Calculated properties

compound & system & theory & remark & E_B(Hf 4f7/2) (adsorbate-free surface E_vac = 0, calibrated to one experimental line) [eV] \\
\hline
clean (001) face of HfO2 in the monoclinic phase & surface Hf atom (bonded to 4 O, and to 2 F of the adsorbate; 0.8 Å below the adsorbate-free surface's top heavy atom) beside intact adsorbed SiF4, coverage 0.95 per nm² & PBEsol ΔSCF on r2SCAN+rVV10 geometries & its lab check passed, but had no case like this; the surface is metastable, as it has a lower form; its calibration, in a metal, may not carry over; at best metastable, as a reacted form is lower; a bond of the surface opens; less sure for a transition metal in a compound & 22.20 \\